Computed values

Formula & Space group & Theory & Effective hole mass mh* along the direction of smallest mass [m_e] & Largest principal effective mass of holes [m_e] & Splitting between the top two valence bands at the VBM [eV] & Smallest splitting between the lowest and next conduction bands near the conduction band minimum [eV] & Minimum splitting between the top two valence bands near the VBM [eV] \\
\hline
scheelite-type PbWO4 & I41/a & a calculation of effective masses (r2SCAN on HSE06+D3's structure, without spin-orbit coupling) & 1.25 & 3.75 & 0.59 & 0.39 & 0.17 \\